## TiNi6Si (Fm-3m)
r²SCAN results
formation energy from the elements: -0.40 eV atom⁻¹

## tetragonal Sc4Mg3Ag3 (P4mm, No. 99)
r²SCAN results
formation energy from the elements: -0.17 eV atom⁻¹

## monoclinic Pd2HfTaSe6 (C2/m, No. 12)
r2SCAN+rVV10 results
formation energy from the elements: -0.87 eV atom⁻¹

## VPt2Al3 (R-3m)
r²SCAN results
formation energy from the elements: -0.91 eV atom⁻¹

## triclinic NiGaO3 (P-1, No. 2)
r2SCAN+U results
formation energy from the elements: -1.54 eV atom⁻¹

## Li2PoS3 (C2/c)
r2SCANh results
formation energy from the elements: -0.83 eV atom⁻¹

## triclinic Cu2Fe2WS5 (P-1, No. 2)
r2SCAN+rVV10 results
formation energy from the elements: -0.51 eV atom⁻¹

## orthorhombic PtSnO4(CO2) (Pmn2_1, No. 31)
r2SCAN+rVV10 results
formation energy from the elements: -1.29 eV atom⁻¹

## SnGeO (Cmcm)
r2SCAN+rVV10 results
formation energy from the elements: -0.91 eV atom⁻¹

## monoclinic Rb4WS5 (P2_1, No. 4)
r²SCAN results
formation energy from the elements: -1.15 eV atom⁻¹

## cubic NiBe3 (Pm-3m, No. 221)
r²SCAN results
formation energy from the elements: -0.26 eV atom⁻¹

## orthorhombic Ni3CoO4 (Cmmm, No. 65)
HSE results
formation energy from the elements: -1.47 eV atom⁻¹

## Cu2Ge3O8 (C2/m)
HSE results
formation energy from the elements: -1.35 eV atom⁻¹

## orthorhombic RuO2 (Pbcn, No. 60)
r²SCAN results
formation energy from the elements: -1.14 eV atom⁻¹
experiment: RuO2 (tetragonal, P42/mnm): formation enthalpy = -305 kJ/mol (298 K)

## trigonal Fe6ScGa2Ir3O18 (P-31m, No. 162)
r²SCAN results
formation energy from the elements: -1.60 eV atom⁻¹

## rhombohedral K2Fe8O13 (R-3m, No. 166)
r2SCAN+U results
formation energy from the elements: -1.71 eV atom⁻¹

## HgNi3O4 (R-3m)
r2SCAN+U results
formation energy from the elements: -0.95 eV atom⁻¹

## rhombohedral LaBiFe2O6 (R3, No. 146)
HSE results
formation energy from the elements: -2.06 eV atom⁻¹

## Sr3ScTiO6 (R-3c)
r2SCANh results
formation energy from the elements: -3.30 eV atom⁻¹

## Heusler Fe2TiGa
r²SCAN results
formation energy from the elements: -0.19 eV atom⁻¹

## monoclinic Zr3O5(O2) (P2_1/c, No. 14)
r2SCAN+rVV10 results
formation energy from the elements: -3.30 eV atom⁻¹

## orthorhombic Sm4EuNi3C (Cmcm, No. 63)
r²SCAN results
formation energy from the elements: -0.26 eV atom⁻¹

## orthorhombic BaSrYCu4O8 (Amm2, No. 38)
r²SCAN results
formation energy from the elements: -1.90 eV atom⁻¹

## orthorhombic Ni2TaSi (Pnma, No. 62)
r²SCAN results
formation energy from the elements: -0.53 eV atom⁻¹